Simulation summary

rev-vdW-DF2 predicts that a bilayer of α-In2Se3-type Al2Te3 (fourfold side down) on α-In2Se3-type Al2Te3 (fourfold side up) midway between AcBbA BaAcB and AcBbA CbBaC stacking (sites lettered from the bottom, anions in capitals) (remark: not checked against measurements; sensitive to the choice of valence shells) has an energy relative to AcBbA BaAcB stacking of 16.42 meV per unit cell and a van der Waals gap (distance between facing atomic planes) of 3.623 Å.